| Formula | Symmetry | System | Method | Remark | Ionization energy [eV] | expt. |
|---|---|---|---|---|---|---|
| ordered WSe$_{1.5}$S$_{0.5}$ | Cm, No. 8 | ultrathin sheet, 1 layer | optB88-vdW | doubtful | 5.22 | - |
| silicon dioxide (SiO$_2$) | I$\bar{4}$, No. 82 | (110)-oriented surface, 6.3 Å film | DFT (PBE) | - | 8.13 | SiO2 (amorphous): ionisation energy = 9.4 eV |